{"formula": "beta-Si₃N₄", "sg": "P6₃/m", "case": "(Mg_Si–Hᵢ) defect complex, charge -1, C1 symmetry, local vibrational mode: the 2nd highest of 3 found about its light atoms, a bend or wag of H across its bond to N", "xc": "RPBE at r²SCAN's lattice", "remark": "further local modes may be missing", "harmonic wavenumber [cm-1]": 1327}
{"formula": "H/Si(110) (H-capped everywhere but the reacting site)", "case": "band of the umbrella of SiH3 bonded to Si (one mode per cell) at the reacting site after the step Si2H6(g) → Si2H5* + H* (at two bonded surface atoms (bare Ge and bare Ge)), 1.3 nm² supercell", "xc": "r²SCAN+rVV10", "remark": "the product may have lower forms", "harmonic wavenumber [cm-1]": 865, "harmonic wavenumber with D in place of H [cm-1]": 638}
{"formula": "amorphous SiO₂ with 4.1 OH/nm²", "case": "band of the O-H stretch of hydrogen-bonded OH bonded to Si (one mode per cell) at the reacting site after the step O-H* + O-SiMe2(NMe2)* → (O)2SiMe2* + HNMe2 (earlier: SiMe2(NMe2)2 binds at O-H and loses NMe2 as HNMe2), 1.5 nm² supercell", "xc": "PBEsol", "remark": "such values missed their lab check in r2SCAN+rVV10; one small patch, and a learned potential made the glass; the product may have lower forms", "harmonic wavenumber [cm-1]": 3317}
{"formula": "amorphous Si₂N₂O surface terminated with 1.7 NH₂, 3.4 OH and 3.4 NH groups per nm²", "case": "band of the symmetric N-H stretch of NH2 bonded to Si (2 modes per cell), 1.2 nm² supercell", "xc": "PBEsol", "remark": "such values missed their lab check in r2SCAN+rVV10; one small patch, and a learned potential made the glass", "harmonic wavenumber (intensity-weighted mean) [cm-1]": 3414}
{"formula": "hydroxylated α-Al2O3(0001), with 15.3 bridging OH per nm²", "case": "band of the O-Si stretch of SiH2 bonded to Cl and O (one mode per cell) at the reacting site after the step O-H* + SiH2Cl2 → O-SiH2Cl* + HCl, 1.4 nm² cell", "xc": "rev-vdW-DF2", "remark": "such values missed their lab check in r2SCAN+rVV10; the product may have lower forms", "harmonic wavenumber [cm-1]": 928}
{"formula": "monoclinic HfO₂", "case": "(Nb_Hf–Hᵢ) defect complex, charge +1, C1 symmetry, local vibrational mode: the 2nd highest of 2, a bend or wag of H across its bond to O", "xc": "HSE06 at r²SCAN's lattice", "harmonic wavenumber [cm-1]": 990}